First-principles data

Formula; Space group; Case; Functional; Remark; Result
single gas-phase pair of neutral Mg and Ir atoms; -; lowest electronic state found, classical scattering by the repulsive part of the potential, by centre-of-mass energy; scalar-relativistic r²SCAN; not checked against measurements; "MTCS at 100 eV 3.75 Å²; MTCS at 300 eV 2.30 Å²; MTCS at 1000 eV 1.19 Å²; MTCS at 3000 eV 0.600 Å²"
β-gallium oxide; -; Mg incorporated on the Ga sublattice, octahedral Ga site, charge -1, no free-carrier scattering, 1e20 defects/cm³; PBEsol (partly with r²SCAN force constants) + T-matrix and Boltzmann transport; "the same calculation in r2SCAN missed its lab check on dopants that give free carriers; the defect's scattering is probably a little low"; "average rate of phonon scattering by defects at 1.5 THz from bond-stiffness changes alone 0.19 ns⁻¹; average rate of phonon scattering by defects at 2 THz from bond-stiffness changes alone 0.84 ns⁻¹; average rate of phonon scattering by defects at 3 THz from bond-stiffness changes alone 4.4 ns⁻¹; average rate of phonon scattering by defects at 4 THz from bond-stiffness changes alone 10 ns⁻¹; average rate of phonon scattering by defects at 6 THz from bond-stiffness changes alone 15 ns⁻¹"
La-substituted polar orthorhombic ZrO2 with La on 6.25% of cation sites, having compensating vacancies on 1.56% and uncompensated vacancies on 1.56% of its O sites; -; stress-free, one quasi-random Zr30La2O62 cell, uniform polarization reversal with the polar and spacer layers swapping roles; r²SCAN+rVV10; -; "volume per cation at the transition state 34.57 Å3; calculated bandgap (at the transition state) 0.88 eV"
alpha-silicon nitride; -; C in an interstitial position, in the growth that favours it most, with chemical potentials relative to the elements of 0 eV for C; r²SCAN with HSE06 band edges; "a lower state may be missing; not checked against measurements"; "formation energy (charge +2, Fermi level at VBM) 2.66 eV; formation energy (charge +1, Fermi level at VBM) 4.10 eV; formation energy (charge 0, Fermi level at VBM) 6.39 eV; formation energy (charge -1, Fermi level at VBM) 9.63 eV; formation energy (charge -2, Fermi level at VBM) 12.86 eV; ΔHf (EF = E_VBM + Eg/2) 6.39 eV"
(001)-oriented polar orthorhombic ZrO2 (space group Pca2_1) between short-circuited (111)-oriented palladium electrodes; -; 8 cation planes thick, fcc Pd strained to fit the film, abrupt single-domain model, polarization counted from cubic fluorite; spin-polarized r²SCAN+rVV10 on geometries relaxed without spin; "the same calculation in r2SCAN+rVV10 missed its lab check; the electrode is strained by up to 5.9%; includes any change in the interface's bonding"; n-type Schottky barrier for P away from the electrode relative to P toward it -0.31 eV
Si(OSiH3)2(CH3)–OSiH3 + HF·H3O⁺ (aqueous Si–O cleavage, low-k OSG cluster model); -; 3 further explicit waters, etchant at 1 mol/L, its parts already together, an alternative to the lowest path found, associative path; LC-ωPBE-D3(BJ)/SMD//B3LYP-D4; this method missed its lab check; Gibbs free energy of activation ΔG‡ at 25 °C for the greatest climb from the reactants or any previously reached minimum 89.2 kJ mol⁻¹
O vacancy occupied by a single H atom in amorphous In-Ga-Zn-O (In:Ga:Zn = 1:3:6); -; charge +1, with H bonded to Zn at 1.66 Å, Zn at 1.68 Å, and 2.78 Å from the nearest O; r²SCAN; "a learned potential made the glass; this method's wavenumbers just missed their lab check"; "highest harmonic vibrational frequency of H 1469 cm⁻¹; q_Bader(H) -0.41 e"
interstitial-type H defect near the boundary of non-crystalline HfO2 on non-crystalline InGa3Zn2O8; -; 4.9 Å into the amorphous InGa3Zn2O8 from interface 1, bonded to 1 O at charge +1, bonded to 1 Ga + 1 Zn at charge -1, Fermi level at the VBM of amorphous InGa3Zn2O8, against H2 molecules; r²SCAN; "one site in one model; its depth differs with its charge; not checked against measurements"; ΔHf (q = +1) -2.56 eV
amorphous gallium zinc oxide (2:1 Ga:Zn) with one O replaced by N; -; at an O site originally bonded to Ga at 1.94 Å, Zn at 1.97 Å, Zn at 1.98 Å, Ga at 2.13 Å; HSE; "a learned potential made the glass; not checked against measurements, and a related check on crystals missed; the RPA puts such levels lower in energy; one site in one model"; transition level ε(+/-) measured down from the CBM 1.91 eV
single gas-phase pair of neutral Rb and Sr atoms; -; lowest electronic state found, classical scattering by the repulsive part of the potential, by centre-of-mass energy; scalar-relativistic Hartree-Fock; not checked against measurements; "MTCS at 100 eV 5.52 Å²; MTCS at 300 eV 3.17 Å²; MTCS at 1000 eV 1.58 Å²; MTCS at 3000 eV 0.824 Å²"
lutetium-doped tetragonal ZrO2 (space group P42/nmc) with Lu on 6.25% of its cation sites and compensating vacancies on 1.56% of its O sites; -; stress-free, one quasi-random Zr30Lu2O63 cell; HSE06 on r²SCAN+rVV10 geometries; the same calculation in r2SCAN+rVV10 missed its lab check; relative energy with respect to the ferroelectric Pca2_1 phase 8.3 meV per formula unit
ZrCl4 adsorbed on bare α-quartz SiO2(0001), closed by siloxane bridges; -; coverage 0.70 per nm², intact; r²SCAN+rVV10; -; "shortest nonbonded Zr···O distance between adsorbate Zr and surface O 3.57 Å; maximum adsorption-induced Zr–Cl bond length change 0.005 Å"
cobalt disilicide; Fm-3m; fluorite-type structure, in biaxial tension in (111), equal strains in the plane, free along its normal; r²SCAN; -; initial slope of the equibiaxial stress–strain curve 367 GPa
low-density a-InGaZnO4 (ρ = 5.53 g/cm³); -; "Ga atom (bonded to 4 O; 3.01 Å from the defect) at interstitial H (charge -1; as a hydroxyl; nearest metals Ga at 2.3 Å, Ga at 2.4 Å, Ga at 3.0 Å, Ga at 3.0 Å and Ga at 3.1 Å)"; r²SCAN; "such values missed their lab check; a learned potential made the glass; metals trap two of the electrons, and in HSE06 such forms are almost never as stable as charge +1; includes a lasting rearrangement of the glass"; "NQCC C_Q for Ga-71 -14.0 MHz; EFG asymmetry parameter η 0.66"
O vacancy capturing one H in amorphous In-Zn-O (In:Zn = 2:1); -; charge 0, with H bonded to In at 1.82 Å, In at 2.01 Å, and 2.74 Å from the nearest O; r²SCAN; a learned potential made the glass; q_Bader(H) -0.45 e
the gas-phase dissociative electron attachment e⁻ + RuCl3Br → RuCl2Br⁻ + Cl; -; -; CCSD(T)//ωB97X-D3(BJ); "not checked against measurements; a large triples correction; a ground state's spin is unsure"; thermodynamic threshold energy at 0 K -1.40 eV